Crystal  Space group  System  Method  Remark  Result
PtAl5  P-3m1  -  hybrid DFT (HSE06)  -  elastic constant C33 176.7 GPa; elastic constant C44 47.52 GPa; Poisson's ratio (Hill average) 0.340; longitudinal speed of sound in a polycrystal 5.149 km/s; transverse speed of sound in a polycrystal 2.534 km/s; elastic Debye temperature 336.5 K
TaSiCSn  R3m  -  hybrid DFT (HSE06)  -  formation energy 0.75 eV/atom
chalcopyrite magnesium germanium arsenide  -  -  DFT (PBEsol)  without LO-TO splitting  highest zone-center phonon frequency 289 cm-1
SrCuYSe3  P21/m  on the lattice of SrCuBiSe3  PBEsol+U  -  calculated band gap 0.94 eV